Calculated properties

According to HSE06, trigonal As₂LaLi₃ (No. 164) has a theoretical bandgap of 0.87 eV.

At the r²SCANh level, tetragonal GaGeLiSe₄ (No. 82) shows a theoretical bandgap of 2.78 eV.

According to HSE06, trigonal AuNi₂Te₆ (No. 162) has a theoretical bandgap of 0.00 eV.

According to HSE06, monoclinic Ge₄Si₇Sn₅ (No. 6) has a theoretical bandgap of 0.00 eV.

According to HSE06, orthorhombic Ga₂Po₄Zn (No. 42) has a theoretical bandgap of 0.29 eV.

According to WC, hexagonal AuLaPb (No. 186) has a theoretical bandgap of 0.00 eV.

At the HSE06+D3(BJ) level, As2SSe2 (R-3m) (at 4 GPa) shows a theoretical bandgap of 0.39 eV. Experimentally, As2SSe2 (amorphous) at ambient pressure has an optical gap of 1.62 eV (298 K, photon energy where absorption coefficient is about 8 cm-1, optical transmission).

At the evGW0@r²SCAN level, triclinic C₁₈H₁₄O₂Se₂ (No. 2) (+0.75% biaxial strain in the (010) plane) shows a theoretical bandgap of 2.15 eV.

At the PBEsol level, tetragonal BaLaMn₂S₅ (No. 123) (at 8 GPa) shows a theoretical bandgap of 0.00 eV.

According to HSE06, tetragonal CaPb₂Se₃ (No. 139) (on the lattice of CaPb2S3) has a theoretical bandgap of 1.13 eV.

At the PBEsol+DMFT level, tetragonal GdMn₂Si₂ (No. 139) (+1.6% biaxial strain in the (001) plane) (remark: 4f levels left out) shows a theoretical bandgap of 0.00 eV.

According to HSE12, PuGe (Pnma) (+1% biaxial strain in the (100) plane) has a theoretical bandgap of 0.00 eV.

According to TASK, triclinic Mg₄SSe₄Sn₄Te₃ (No. 1) has a theoretical bandgap of 1.37 eV.

According to HSE06+D3(BJ), monoclinic C₂₈H₁₆N₂ (No. 15) (at 4.5 GPa) (remark: doubtful: the cell isn't fully relaxed) has a theoretical bandgap of 1.94 eV.

At the HSE12 level, monoclinic Cs₂K₂PSb₃Zn₄ (No. 8) (+2.4% uniaxial strain along [001]) shows a theoretical bandgap of 0.90 eV.

At the HSE06 level, ZnTiO3 (Pnma) shows a theoretical bandgap of 3.78 eV. As measured, ZnTiO3 (R-3) has a band gap of 3.06 eV.

At the evGW@r²SCAN level, monoclinic CCl₃F₃Ge (No. 12) (+3% uniaxial strain along [100]) shows a theoretical bandgap of 9.75 eV.

According to vdW-DF3-opt2, hexagonal Cl₂Sr (No. 194) has a theoretical bandgap of 3.55 eV. As measured, Cl2Sr (Fm-3m) has a band gap of 7.5 eV.

According to HSE06, IrPtCu3Al5 (P4mm) has a theoretical bandgap of 0.00 eV.

At the HSE06 level, Ga2Si2Se7 (C2/m) shows a theoretical bandgap of 0.61 eV.

At the PBEsol level, cubic Cu₃O₄Zn (No. 223) shows a theoretical bandgap of 0.00 eV.

At the GW (G0W0 from r²SCAN) level, rhombohedral BeHg₂Te₄Zn (No. 160) shows a theoretical bandgap of 1.06 eV.

At the MS-B86bl level, RhCu3 (I4/mmm) (+3.6% shear strain between [100] and [001]) shows a theoretical bandgap of 0.00 eV.

At the HSE03 level, monoclinic Co₂Ni₃Pt₂ (No. 12) (remark: doubtful: it relaxed to a cell whose proportions differ from the given one's by over 8%) shows a theoretical bandgap of 0.00 eV.